Simulation summary

When the reaction O-H* + AlHMe2 → O-AlMe2* + H2 (first ligand exchange) on SiO2(101) (α-cristobalite, 4.9 single silanols/nm²) (lateral cell size 1.63 nm²) is calculated with transition-state theory on r2SCAN+rVV10 (remark: this method missed its lab check on barriers), the lg(k/s⁻¹) for passage over the barrier from the adsorbed state at 100 °C is 5.8, the lg(k/s⁻¹) for passage over the barrier from the adsorbed state at 200 °C is 7.2, the lg(k/s⁻¹) for passage over the barrier from the adsorbed state at 300 °C is 8.2 and the lg(k/s⁻¹) for passage over the barrier from the adsorbed state at 400 °C is 8.9.
We ran DFT-PBEsol on the Mo vacancy on Al-terminated A15 Mo3Al(111) (ideal cut, lowest-energy termination) (remark: the same calculation in r2SCAN missed its lab check on pure metals' adatoms; its lowest form is Al vacancy plus 2 × Al on Mo's site plus Mo on Al's site; a lower path may exist; this ideal face wouldn't be stable in equilibrium) and found that its energy barrier to migration is 3.02 eV and its migration barrier counted from the lowest metastable state on its path is 2.18 eV.
When an O atom (bonded to 3 Ga and 1 Zn; to 3 Ga without the defect; 3.33 Å from the defect) at an O vacancy holding one H (charge -1; as H on metal; the missing O was bonded to 3 Ga; nearest metals Ga at 1.8 Å, Ga at 1.9 Å, Ga at 2.3 Å, Zn at 3.1 Å and Zn at 3.2 Å) in amorphous Ga-Zn oxide (Ga:Zn = 1:1) is calculated with LAK on r2SCAN geometries (remark: such values missed their lab check; a learned potential made the glass; metals trap two of the electrons, and in HSE06 such forms are almost never as stable as charge +1), the ¹⁷O quadrupole coupling constant (C_Q) is -2.44 MHz.
When EtCOOH adsorbed on hydroxylated anatase TiO2(001), with 4.7 terminal OH per nm² (coverage 0.78 per nm², intact) is calculated with r2SCAN+rVV10 (remark: not checked against measurements; the real surface's reconstruction is left out), the binding energy to the surface (negative if bound) is -0.94 eV.
When (001)-oriented polar orthorhombic Hf0.5Zr0.5O2 (space group Pca2_1) between short-circuited (110)-oriented tungsten electrodes (8 cation planes thick, ordered alloy, bcc W strained to fit the film, abrupt single-domain model, polarization counted from cubic fluorite, with 1 O added for each outermost cation at its top interface) is calculated with PBEsol on r2SCAN+rVV10 geometries (remark: not checked against measurements), the change in mean electron barrier of both interfaces on polarization reversal (Pup − P_down) is -0.49 eV and the ΔE (Pup state minus P_down state) is -0.05 J m⁻².
We ran r2SCAN+rVV10 on the etch step (*Ge)(*GeH)2GeH + MeOH(g) → (*Ge)(*GeH)2Ge(OCH3) + H2(g) (MeOH replacing H) on Ge(110) with a monolayer of H (one on each outermost Ge atom) (1.36 nm² slab model) and found that its change in outward dipole moment per cell from the initial surface to the transition state is 0.20 e Å, its Hirshfeld atomic charge q(Ge) of the reacting atom at the TS is 0.16 e, its Hirshfeld atomic charge q(O) of the reacting atom at the TS is -0.16 e and its change in outward dipole moment per cell after the reaction step and removal of any gaseous product, relative to the surface before the step is 0.09 e Å.
When Co(tmeda) adsorbed on Co/Si-terminated CoSi2(110) (tmeda: tetramethylethylenediamine) is calculated with r2SCAN+rVV10//rev-vdW-DF2 (remark: the same calculation in rev-vdW-DF2 missed its lab check), the formation energy w.r.t. Co(s) + CH4(g) + NH3(g) + H2(g) is 4.20 eV.
When the gas-phase dissociation FeF(CO)4 → FeF(CO)3 + CO is calculated with r2SCAN-D4//ωB97X-D3(BJ) (remark: not checked against measurements; a ground state's spin is unsure), the ΔE_diss(0 K) is 1.24 eV.
When H interstitial near the interface of noncrystalline SiO2 on noncrystalline InGaZnO4 (model 2) (distance to interface 2 = 0.9 Å, in a-SiO2, CN(O) = 1 at q = +1, CN(Zn) = 1 at q = -1, EF - E_VBM(a-InGaZnO4) = 0, μ referenced to H2 molecules) is calculated with hybrid DFT (HSE06) (remark: one site in one model; its depth differs with its charge; not checked against measurements), the formation energy, charge state +1 is -3.02 eV.
When gaseous MoCp2Me (name: bis(cyclopentadienyl)(methyl)molybdenum) is calculated with ωB97M-V//ωB97X-D3(BJ), the spin degeneracy of the electronic ground state is 2.
When wurtzite AlN co-doped with Be (25% of cation sites) and Sn (25% of cation sites) (σ = 0, monodomain, single SQS configuration, Al24Be12Sn12N48) is calculated with r2SCAN+rVV10 (remark: not checked against measurements), the piezoelectric tensor component e33 is 1.62 C/m², the piezoelectric tensor component e31 is -0.55 C/m², the piezoelectric tensor component e15 is -0.23 C/m² and the effective e31 of a clamped film is -1.08 C/m².
We ran r2SCAN + T-matrix and Boltzmann transport on Sn on Al's site in α-Al2O3 (R-3c) (charge +1, no free-carrier scattering, 1e20 defects/cm³) (remark: this method missed its lab check on dopants that give free carriers) and found that its average phonon-defect scattering rate at 2 THz due to the mass difference only is 1.1 ns⁻¹, its average phonon-defect scattering rate at 3 THz due to the mass difference only is 9.9 ns⁻¹, its average phonon-defect scattering rate at 4 THz due to the mass difference only is 90 ns⁻¹, its average phonon-defect scattering rate at 6 THz due to the mass difference only is 160 ns⁻¹, its average phonon-defect scattering rate at 8 THz due to the mass difference only is 78 ns⁻¹ and its average phonon-defect scattering rate at 12 THz due to the mass difference only is 43 ns⁻¹.
We ran rev-vdW-DF2 on r2SCAN+rVV10 geometries on one Ag adatom on freestanding perfect 1H-MoS2 monolayer with the in-plane lattice expanded by 2% biaxially (remark: the same calculation in r2SCAN+rVV10 missed its lab check) and found that its adsorption energy at the most stable site, relative to the isolated atom (positive = bound) is 0.56 eV and its ETS − E_free atom for penetration through the sheet is 4.15 eV.
When an O atom (bonded to 3 Ga at 1.85 to 1.91 Å) in amorphous Ga-Zn-O with Ga:Zn = 2:1 (melt-quench model no. 1, without defects) is calculated with r2SCAN with semicore states (remark: such values missed their lab check; a learned potential made the glass), the ¹⁷O quadrupole coupling constant (C_Q) is 5.14 MHz.
When an In atom (bonded to 6 O; 2.71 Å from the defect) at interstitial H (charge -1; as H on metal; nearest metals Ga at 1.8 Å, In at 2.0 Å, In at 2.7 Å, In at 3.0 Å and Ga at 3.0 Å) in amorphous In-Ga-Zn-O (In:Ga:Zn = 2:2:1) is calculated with LAK on r2SCAN geometries (remark: such values missed their lab check, which had only other elements; a learned potential made the glass; usually not the lowest form at this charge), the C_Q(¹¹⁵In) is 173 MHz.
When the gas-phase dissociation Mo(OAc)2⁺ → Mo(OAc) + OAc⁺ (rearranged) is calculated with ωB97M-V//ωB97X-D3(BJ) (remark: not checked against measurements), the ΔE of dissociation at 0 K is 5.86 eV.
When gaseous Ta(NEt)(OEt)3 is calculated with PBE0-D3(BJ), the d_Ta-N (central atom-ligand bond) is 1.768 Å, the d_Ta-O (central atom-ligand bond) is 1.897 Å, the partial charge on the central Ta from IAO population analysis is 1.60 e and the Bader charge of the central Ta atom is 2.75 e.
When N-doped m-ZrO2 (P21/c), 3.12% of anion sites substituted, with 1.56% compensating O vacancies (no external stress, supercell composition Zr32O61N2) is calculated with hybrid DFT (HSE06) (remark: not checked against measurements), the shortest edge length of the pseudo-cubic unit cell is 5.157 Å, the pseudocubic lattice parameter bpc, with apc ≤ bpc ≤ cpc is 5.199 Å and the longest cell edge in the pseudocubic setting is 5.321 Å.
We ran r2SCAN + Boltzmann transport with a constant mean free path on YCI (C2/m) (DFT-r2SCAN optimised structure, b0 < a0 < c0) (remark: not checked against measurements; without dispersion, so weakly bound layers or chains may lie too far apart) and found that its transverse orbital magnetoresistance ratio averaged over three axes for field times mean free path of 100 T nm is 1.8 %, its transverse orbital magnetoresistance ratio averaged over three axes for field times mean free path of 1000 T nm is 57 %, its orbital LMR at B × MFP = 100 T nm (mean of three axes) is 1.2 % and its orbital LMR at B × MFP = 1000 T nm (mean of three axes) is 25 %.
We ran PBEsol on rescaled r2SCAN geometries on a free-standing 0.72 nm thick (100) film of nickel monoaluminide (NiAl) (Pm-3m) (5 atomic layers thick, Al-terminated top and bottom, top side covered with 6.1 ordered H adatoms per nm², current in the [011] direction at 300 K) (remark: not checked against measurements) and found that its conductance per unit width in the ballistic limit is 7.92 G₀/nm, its conductance per unit cross-section in the ballistic limit is 0.858 ×10¹⁵ S/m², its bulk-normalized ballistic conductance per area is 0.832 and its relative conductivity σ/σ_bulk (constant-τ approximation, same τ for both) is 0.871.
When a full inhibitor layer of butylphosphonic acid (bound by BuPO3H2 → PC4H10O3* + H*) on wurtzite CoO(0001) with 5.7 bridging OH per nm² (a model of cobalt's native oxide) (1.40 nm² cell, 2.8 molecules per nm²) is calculated with r2SCAN+rVV10 (remark: some protons have moved), the slab HOMO energy vs. vacuum is -3.76 eV and the lowest unoccupied level of the slab relative to vacuum is -2.79 eV.
When an O atom (bonded to 2 Si at 1.62 to 1.64 Å with an angle of 131°; 0.2 Å from the defect's centre; 3.2 Å into the amorphous Si4O5N2 from the interface) at an N vacancy (charge -1; 3.0 Å into the amorphous Si4O5N2 from the interface) in a stack of Si4O5N2 on Si(001) is calculated with PBEsol ΔSCF on HSE06 geometries (remark: atoms' shifts narrowly missed their lab check; one small model of the interface; atoms move off their sites), the O 1s core-level shift with respect to the mean binding energy in the interior of a-Si4O5N2 without the defect is -0.83 eV, the initial-state contribution to the O 1s core-level shift relative to the mean line position inside defect-free amorphous Si4O5N2 is -0.55 eV and the final-state contribution to the O 1s core-level shift relative to the mean line inside defect-free amorphous Si4O5N2 is -0.28 eV.
When the gas-phase reaction SiH3(NiPr2) → SiH2 + HNiPr2 is calculated with ωB97M-V//PBE0-D3(BJ) (remark: not checked against measurements), the ΔH‡ (298 K), one step is 273.6 kJ/mol, the single-step Gibbs free energy barrier at 298 K and 1 bar is 276 kJ/mol, the single-step Gibbs free energy barrier at 500 K and 1 bar is 276 kJ/mol and the single-step Gibbs free energy barrier at 700 K and 1 bar is 277 kJ/mol.
We ran DFT (r2SCAN) on V_N in β-trisilicon tetranitride (charge +1, on the N site with 3 Si at 1.73 Å, atom: N with 3 Si at 1.72 to 1.75 Å, 2.8 Å from the defect) (remark: the vacancy's electrons may be shared out unevenly) and found that its net Bader charge on N in the ground state is -2.29 e and its change in N Bader charge relative to the perfect crystal is 0.02 e.